rhombohedral ZnMg3O4 (R-3m, rhombohedral); r2SCAN+D3(BJ); computed widest gap near the Fermi level 3.303 eV; computed gap between filled and empty levels 3.303 eV